Relaxed structures from a DFT study of a 6-layer stack of BN in Ab Bc Ab Ca Ab Bc stacking; sites lettered from the bottom, anions in capitals

They can include metastable forms, forms that only their symmetry keeps from distorting, and reference structures, such as a clean host or a free molecule. Many lattices were held, and may come from another functional.

A free-standing sheet (6 B and 6 N atoms), relaxed in r2SCAN+rVV10:
12
Lattice="2.1632 -1.2489 0 2.1632 1.2489 0 0 0 30" pbc="T T F"
N 0 0 6.832
B 1.442 0 6.833
N 1.442 0 10.109
B 2.884 0 10.109
N 0 0 13.372
B 1.442 0 13.371
B 0 0 16.63
N 2.884 0 16.63
N 0 0 19.89
B 1.442 0 19.89
N 1.442 0 23.168
B 2.884 0 23.167

A free-standing sheet (6 B and 6 N atoms), relaxed in rev-vdW-DF2:
12
Lattice="2.1726 -1.2544 0 2.1726 1.2544 0 0 0 30" pbc="T T F"
N 0 0 6.839
B 1.448 0 6.84
N 1.448 0 10.111
B 2.897 0 10.111
N 0 0 13.373
B 1.448 0 13.372
B 0 0 16.629
N 2.897 0 16.629
N 0 0 19.887
B 1.448 0 19.888
N 1.448 0 23.16
B 2.897 0 23.159

A free-standing sheet (6 B and 6 N atoms), relaxed in optB86b-vdW:
12
Lattice="2.1739 -1.2551 0 2.1739 1.2551 0 0 0 30" pbc="T T F"
N 0 0 6.87
B 1.449 0 6.871
N 1.449 0 10.129
B 2.899 0 10.129
N 0 0 13.378
B 1.449 0 13.377
B 0 0 16.624
N 2.899 0 16.624
N 0 0 19.87
B 1.449 0 19.871
N 1.449 0 23.129
B 2.899 0 23.128

A free-standing sheet (6 B and 6 N atoms), relaxed in LDA:
12
Lattice="2.156 -1.2447 0 2.156 1.2447 0 0 0 30" pbc="T T F"
N 0 0 6.926
B 1.437 0 6.929
N 1.437 0 10.154
B 2.875 0 10.154
N 0 0 13.387
B 1.437 0 13.386
B 0 0 16.615
N 2.875 0 16.615
N 0 0 19.844
B 1.437 0 19.845
N 1.437 0 23.073
B 2.875 0 23.072
